Computed values

Within optB88-vdW, Pb substituting for Mg (next to 12 Mg) in Mg14YMn [P-6m2] (1 in 42) is found to have an electronic DOS in a window of about ±0.4 eV centered on the Fermi energy of 0.580 states/eV per atom, a spin polarization near the Fermi level of -17.96 %, a net magnetic moment of the simulation cell (spin only) of 12.35 μB and a maximum spin magnetic moment on a single atom of 3.707 μB.

Within DFT-PBEsol, a lead-on-silicon substitution in Heusler MnFe₂Si (1 in 8) is found to have an electronic DOS in a window of about ±0.4 eV centered on the Fermi energy of 0.804 states/eV per atom, a spin polarization near the Fermi level of 78.33 %, a net magnetic moment of the simulation cell (spin only) of 24.02 μB and a maximum spin magnetic moment on a single atom of 2.527 μB.

Neutral potassium in an interstitial position in tungsten diarsenide [C2/m] (36-atom cell) was studied in DFT-r2SCAN, where its electronic DOS in a window of about ±0.4 eV centered on the Fermi energy equals 0.396 states/eV per atom.

Within DFT-PBEsol, a neutral Mo-on-Nb antisite (next to 7 Mo, 6 Nb and 1 Pt) in Nb6Mo5Pt [C2/m] (24-atom cell) is found to have an electronic DOS in a window of about ±0.4 eV centered on the Fermi energy of 0.615 states/eV per atom.

A neutral Te-on-Y antisite (11-fold site) in Y6AlTe2 [P-62m] (27-atom cell) was studied in vdW-DF3-opt1, where its electronic DOS in a window of about ±0.4 eV centered on the Fermi energy equals 1.059 states/eV per atom.

A neutral phosphorus interstitial in Ca₄GaP [P4/mmm] (24-atom cell) was studied in DFT-HSE06, where its electronic DOS in a window of about ±0.4 eV centered on the Fermi energy equals 0.277 states/eV per atom.

Within DFT-PBEsol, Ir₅Rh₂Co₇ [P3m1] is found to have an electronic DOS in a window of about ±0.4 eV centered on the Fermi energy of 1.207 states/eV per atom, a spin polarization near the Fermi level of -8.13 % and a maximum spin magnetic moment on a single atom of 1.770 μB.

CaRh₂B₂ [Fddd] was studied in TPSS, where its electronic DOS in a window of about ±0.4 eV centered on the Fermi energy equals 0.228 states/eV per atom.

A neutral titanium-on-iridium antisite in Ti₃Ir₂Ga₃ [P-62m] (24-atom cell) was studied in r²SCAN+SOC, where its electronic DOS in a window of about ±0.4 eV centered on the Fermi energy equals 0.637 states/eV per atom.

ZrTa₂ [Fd-3m] was studied in r²SCAN-L, where its electronic DOS in a window of about ±0.4 eV centered on the Fermi energy equals 1.898 states/eV per atom.

A molybdenum-on-aluminum substitution in CsCl-type ruthenium monoaluminide (1 in 16) was studied in DFT-r2SCAN, where its electronic DOS in a window of about ±0.4 eV centered on the Fermi energy equals 0.678 states/eV per atom.

An iridium-on-cobalt substitution (11-fold site) in CaCo₆As₄ [P-6m2] (1 in 18) was studied in DFT-HSE06, where its electronic DOS in a window of about ±0.4 eV centered on the Fermi energy equals 0.429 states/eV per atom.

A neutral rhodium-on-gold antisite (14-fold site) in Ca₄RhAu₃ [R-3m] (32-atom cell) was studied in DFT-PBEsol, where its electronic DOS in a window of about ±0.4 eV centered on the Fermi energy equals 0.442 states/eV per atom.

Ta2V3W [R-3m] was studied in rev-vdW-DF2, where its electronic DOS in a window of about ±0.4 eV centered on the Fermi energy equals 0.759 states/eV per atom.

A neutral vacancy on the barium sublattice (site 3 of 3) in Ba₅LaO₆ [C2/m] (36-atom cell) was studied in v2-sregTM, where its electronic DOS in a window of about ±0.4 eV centered on the Fermi energy equals 0.118 states/eV per atom.

Within DFT-PBEsol, P substituting for Se in Hf6PtSe2 [P31m] (1 in 12) is found to have an electronic DOS in a window of about ±0.4 eV centered on the Fermi energy of 0.562 states/eV per atom.

Within optPBE-vdW, a neutral vacancy on the nitrogen sublattice (next to 1 Nb, 1 Ta and 4 Zr) in Zr₄TaNb₃N₈ [Amm2] (32-atom cell) is found to have an electronic DOS in a window of about ±0.4 eV centered on the Fermi energy of 0.409 states/eV per atom.

Within r²SCAN+rVV10, a mercury-on-gold substitution in La₃AuGa₃Ge₂ [P31m] (1 in 6) is found to have an electronic DOS in a window of about ±0.4 eV centered on the Fermi energy of 0.444 states/eV per atom.

Within DFT (LDA), Al₂₇CuNi₁₇ [R3m] is found to have an electronic DOS in a window of about ±0.4 eV centered on the Fermi energy of 0.267 states/eV per atom.

A neutral tin-on-tellurium antisite in HfSnS₂Te₂ [P-3m1] (24-atom cell) was studied in HSEsol, where its electronic DOS in a window of about ±0.4 eV centered on the Fermi energy equals 0.392 states/eV per atom.

Within vdW-DF2, BaGaP₂O₈ [C2/m] is found to have an electronic DOS in a window of about ±0.4 eV centered on the Fermi energy of 0.706 states/eV per atom.

Within DFT-r2SCAN, a neutral N interstitial in HfTa4Nb2C7 [C2/m] (28-atom cell) is found to have an electronic DOS in a window of about ±0.4 eV centered on the Fermi energy of 0.277 states/eV per atom.

A tin-on-cobalt substitution in L21 TaCo₂Al (1 in 16) was studied in DFT-HSE06, where its electronic DOS in a window of about ±0.4 eV centered on the Fermi energy equals 0.165 states/eV per atom, its spin polarization near the Fermi level equals 42.05 %, its net magnetic moment of the simulation cell (spin only) equals 17.15 μB and its maximum spin magnetic moment on a single atom equals 1.487 μB.

Within DFT-HSE06, an aluminum-on-magnesium substitution in Ca₅Mg [P-6m2] (1 in 4) is found to have an electronic DOS in a window of about ±0.4 eV centered on the Fermi energy of 0.858 states/eV per atom.

Within HSEsol, a silicon-on-germanium substitution (8-fold site) in Ca₅Ge₃ [I4/mcm] (1 in 12) is found to have an electronic DOS in a window of about ±0.4 eV centered on the Fermi energy of 0.396 states/eV per atom.

La₄Pd₂Ag₅ [P-1] was studied in rev-vdW-DF2, where its electronic DOS in a window of about ±0.4 eV centered on the Fermi energy equals 0.678 states/eV per atom.

Within r²SCAN-L, a gold-on-copper substitution in Li₂CuRhO₄ [P2/m] (1 in 4) is found to have an electronic DOS in a window of about ±0.4 eV centered on the Fermi energy of 0.364 states/eV per atom, a spin polarization near the Fermi level of -19.38 %, a net magnetic moment of the simulation cell (spin only) of 4.117 μB and a maximum spin magnetic moment on a single atom of 0.526 μB.

Within r²SCAN+D3(BJ)-ATM+SOC, SrCuIn₃ [I4mm] is found to have an electronic DOS in a window of about ±0.4 eV centered on the Fermi energy of 0.375 states/eV per atom.

Within MS0, Y₃Sc₃IrTe₂ [P31m] is found to have an electronic DOS in a window of about ±0.4 eV centered on the Fermi energy of 0.914 states/eV per atom.

TiRhCo₂ [P4/mmm] was studied in rev-vdW-DF2, where its electronic DOS in a window of about ±0.4 eV centered on the Fermi energy equals 1.305 states/eV per atom.

A neutral vacancy on the niobium sublattice (site 3 of 7) in Nb₁₃W₃ [Amm2] (32-atom cell) was studied in DFT-r2SCAN, where its electronic DOS in a window of about ±0.4 eV centered on the Fermi energy equals 1.082 states/eV per atom.

A neutral vacancy on the ruthenium sublattice (next to 6 Hf and 6 Ru) in HfWRuC [P-6m2] (32-atom cell) was studied in vdW-DF-C09, where its electronic DOS in a window of about ±0.4 eV centered on the Fermi energy equals 0.572 states/eV per atom.